1. hydrogenated silicon-rich silicon nitride (SRN, a-SiN:H, H atomic fraction 13%) represented by Si₅₂N₅₆H₁₆, reaction Si-Si + HCl → Si-Cl + H-Si of one molecule with one Si-Si bond, with the molecule sitting beside a chosen 2.28 Å Si–Si bond, before reaction, whose attacked Si is bonded to 2 N and 2 Si and whose leaving Si is bonded to 2 N and 2 Si at 86°, 102° and 119° to it: r2SCAN+rVV10 (remark: the glass is a bond-switching model) Bader charge on Si at the site of attack 1.50 e, atoms-in-molecules (AIM) net charge of the leaving silicon 1.47 e, Bader charge of the chlorine from the molecule -0.41 e, atoms-in-molecules (AIM) net charge of the transferred hydrogen 0.34 e
2. Al2O3 on As-terminated In0.5Ga0.5As(001), As dangling bond (backed by one Al, one Ga and one In) with O in place of the As (charge 0; 0.7 Å into the In0.5Ga0.5As from the interface; nearest its centre are O at 0.0 Å, Al at 1.7 Å and Ga at 1.8 Å) in a stack: PBEsol on HSE06 geometries (remark: atoms' shifts narrowly missed their lab check; one small model of the interface; the alloy is an ordered stand-in) initial-state contribution to the defect-induced As 3d binding-energy shift of an atom 3.4 Å from the defect's center -0.01 eV, initial-state contribution to the defect-induced As 3d binding-energy shift of an atom 3.5 Å from the defect's center -0.13 eV, initial-state contribution to the defect-induced In 3d binding-energy shift of an atom 3.7 Å from the defect's center 0.39 eV, defect-induced As 3d core-level binding energy shift (initial-state approximation, mean of 2 atoms at 3.7 Å from the defect centre) 0.00 eV, initial-state contribution to the defect-induced Al 2p binding-energy shift of an atom 3.7 Å from the defect's center -0.14 eV, initial-state contribution to the defect-induced Al 2p binding-energy shift of an atom 3.8 Å from the defect's center -0.03 eV